formula & space group & case & functional & spread in axial thermal expansivity (largest minus smallest) from 300 to 1000 K, by molecular dynamics with a foundation-model potential [×10⁻⁶ K⁻¹] \\
\hline
Sc6Ni15Si7 & #160 & temperature: 1000 & PET-OMat & 1.7 \\
NiCu2Al3 & #164 & temperature: 1000 & PET-MAD & 0.2 \\